Calculations on an I atom (in I3Ti; bonded to Ti, and to Hf of the surface) of reacted TiI4 (split into I3Ti (on Hf and O) and I (on Hf)) on bare, unpassivated (1̄11) surface of the monoclinic polymorph of HfO₂ (adsorbed at a surface density of 0.76 × 10¹⁴ per cm²) with r2SCAN+rVV10 (remark: other products may be lower) yield an iodine–titanium bond length of 2.75 Å, a bond length between adsorbate I and surface Hf of 3.09 Å and a height relative to the topmost heavy atom of the surface before adsorption of 1.7 Å.
With HISS, we obtain for an N vacancy near the interface of SiO₂ on polar GaN surfaces (depth 0.7 Å in GaN, interface 2 = N-polar (0001̄) GaN meeting SiO₂, 3 Ga + 1 Si nearest neighbours) (remark: one site in one model; the defect moves or rebonds away from this site; includes a wider rearrangement of the stack; the same calculation in HSE06 missed its lab check) a Hubbard U of the defect level, U_eff, with q = +2 as the middle charge state of -2.09 eV.
With optB88-vdW on rev-vdW-DF2 geometries, we obtain for an ordered monolayer of the carboxylic acid C11H5F17O2 (R-COOH → RCOO* + ½ H2, R = 1H,1H,2H,2H-perfluorodecyl) on bare Rh(111) (2.68 molecules per nm², 1 per cell) (remark: not checked against measurements) a monolayer formation energy per molecule from the uncoated substrate and the vapor (negative values favorable) of -2.10 eV.
With PBEsol on r2SCAN geometries, we obtain for cadmium hopping between interstitial positions in tungsten disilicide (#139) (remark: not checked against measurements; may not be converged with the cell's size; a lower, disordered structure isn't counted) a solution energy at the highest saddle point, relative to bulk Cd of 9.16 eV.
Calculations on vacancy-assisted vanadium migration in purple plague (#225) (substituting for Al, as a complex with a vacant Al site) with DFT-r2SCAN (remark: not checked against measurements) yield an E_b(solute–vacancy), with E_b > 0 for attraction of 0.31 eV.
With RPBE//r2SCAN+rVV10, we obtain for the etch step (*Ge)(*GeH)2GeH + Br(g) → (*Ge)(*GeH)2Ge• + HBr(g) (Br• taking H) on Ge(110), with one H on each top Ge atom (1.36 nm² cell) (remark: not checked against measurements; other bonds change too; without the halogen atom's spin-orbit coupling) an E(separated products) − E(separated reactants) of -0.95 eV and a relative energy of the adsorbed product state (separated reactants = 0) of -0.97 eV.
Calculations on the sulfur-vacancy pair (SN–VAl) in wurtzite aluminum nitride (#186) (charge +1, spin 3/2, about Cs symmetry, nucleus: N with 4 Al at 1.89 Å, 2.87 Å from the atom with the most spin, mean of 2 alike) with PBEsol on HSE06 geometries (remark: the ground state is unsure) yield an isotropic part of the nitrogen-14 hyperfine tensor of 1.05 MHz, a ¹⁴N anisotropic hyperfine constant b (A∥ = a + 2b) of 0.94 MHz, a ¹⁴N NQCC of 0.22 MHz and a N↑ − N↓ in the atom's Voronoi cell of 0.052 electrons.
With optB88-vdW//rev-vdW-DF2, we obtain for the elementary step *Mo(CH₃C(O)CHC(CH₂)O)(acac) → *Mo(acac) + *CH₃C(O)CHC(CH₂)O over Mo(111) (acac: acetylacetonate) (remark: this method puts whole depositions too far uphill) an energy of reaction with all species adsorbed separately of -0.30 eV.
With r2SCAN+rVV10 on rev-vdW-DF2 geometries, we obtain for an ordered monolayer of the aminosilane C6H17NSi (O-H* + R-SiMe2(NMe2) → O-SiMe2R* + HNMe2, R = ethyl) on 4H-SiC(0001), with one OH on each top Si atom (2.04 molecules per nm², 1 per cell) (remark: this kind of calculation missed its lab check; on the hexagonally stacked one of this polytype's two terraces; such changes were mostly too negative; the uncoated slab has two close forms, which differ in work function) a work function shift ΔΦ on coating (vacuum-level step, excluding band bending) of 0.06 eV.
Calculations on the reaction O-H* + O-Ti(NMe2)3* → (O)2Ti(NMe2)2* + HNMe2 (later ligand exchange; following O-H* + Ti(NMe2)4 → O-Ti(NMe2)3* + HNMe2; the grafted Ti is bonded to one O and one OH of the surface) on hydroxylated hexagonal La2O3(0001), with 10.0 OH per nm² (1.20 nm² cell) with rev-vdW-DF2//r2SCAN+rVV10 (remark: r2SCAN+rVV10 missed its lab check on barriers) yield a reaction barrier of 0.13 eV and a barrier for the back reaction of the adsorbed products of 0.14 eV.
With r2SCAN ΔSCF on r2SCAN+rVV10 geometries, we obtain for an N atom (bonded to 3 C and Al) of intact adsorbed AlH3(NMe3) on adsorbate-free Ru(0001) (adsorbed at a surface density of 0.99 × 10¹⁴ per cm²) (remark: not checked against measurements; the hole is probably overscreened in this small cell) a core-level N 1s binding-energy shift (relative to N bonded to 3 C and Al in gaseous AlH3(NMe3), after adding the adsorbate-free surface's work function) of 0.70 eV and a final-state (screening) part of the N 1s shift (relative to N bonded to 3 C and Al in gaseous AlH3(NMe3), after adding the adsorbate-free surface's work function) of -1.62 eV.
With r2SCAN+rVV10, we obtain for a bilayer of GaSe-type GaInSe2 (Se-Ga-In-Se from the bottom) on SnSe2 sliding from AbC AccA to AbC BaaB stacking (sites lettered from the bottom, anions in capitals, strained to a common lattice) (remark: not checked against measurements; the shear stress is rough) a maximum interlayer shear stress for sliding out of AbC AccA stacking of 295 MPa.
Calculations on an O atom (bonded to 1 In and 2 Zn; 2.81 Å from the defect) at interstitial H (charge -1; as a hydroxyl; nearest metals Zn at 2.2 Å, In at 2.4 Å, In at 2.6 Å, Zn at 2.7 Å and Zn at 2.8 Å) in amorphous In-Ga-Zn oxide (In:Ga:Zn = 2:1:3) with DFT-r2SCAN (remark: not checked against measurements; a learned potential made the glass; it may ionize in a larger cell; metals trap two of the electrons, and in HSE06 such forms are almost never as stable as charge +1; without the cell's charged background, about 0.2 eV higher per unit of positive charge; with the core hole its sign may differ) yield an initial-state O 1s binding energy relative to the average for oxygen in the defect-free film of -0.60 eV and an initial-state oxygen 1s core-electron binding energy minus that of the same atom without the defect of -0.27 eV.
With r2SCAN with a full core hole, we obtain for an O atom (neighbours Ga at 1.85 Å (which has 4 O), Zn at 1.98 Å (4 O), Zn at 1.98 Å (4 O), Zn at 2.33 Å (5 O)) in amorphous Ga-Zn-O with Ga:Zn = 1:5 (pristine, quenched model 7, 1 eV broadening, energies calibrated against the measured ZnO peak) (remark: not checked against measurements; a learned potential made the glass) an O K-edge absorption cross section at the 1st of 2 peaks of 1.13 Mb and an O K-edge absorption cross section at the 2nd of 2 peaks of 0.39 Mb.
Calculations on an O atom (neighbours Zn at 1.92 Å (which has 5 O), Zn at 1.94 Å (4 O), In at 2.15 Å (4 O); 3.05 Å from the defect) at an O vacancy holding one H (charge +1; as H on metal; the missing O was bonded to 3 In; nearest metals In at 1.7 Å, In at 2.0 Å, In at 3.3 Å, Zn at 3.5 Å and In at 3.6 Å) in amorphous In-Zn-O with In:Zn = 2:1 with LAK on r2SCAN geometries (remark: such values missed their lab check; a learned potential made the glass; includes a lasting rearrangement of the glass) yield a NQCC C_Q for ¹⁷O of 3.18 MHz and a quadrupole asymmetry parameter η of 0.25.
With LAK on r2SCAN geometries, we obtain for a Zn atom (bonded to 4 O; 3.81 Å from the defect) at an O vacancy holding one H (charge -1; as H on metal; the missing O was bonded to 1 Ga and 2 Zn; nearest metals Zn at 1.5 Å, Zn at 2.1 Å, Ga at 2.7 Å, Ga at 2.9 Å and Ga at 3.4 Å) in amorphous Ga-Zn oxide (Ga:Zn = 1:1) (remark: such values missed their lab check; a learned potential made the glass; metals trap two of the electrons) a ⁶⁷Zn quadrupolar coupling constant C_Q of 34.6 MHz.